compound & space group & functional & E$_f$ [eV per atom] \\
\hline
YSc$_2$N$_3$ & #11 & DFT-PBEsol & -1.98 \\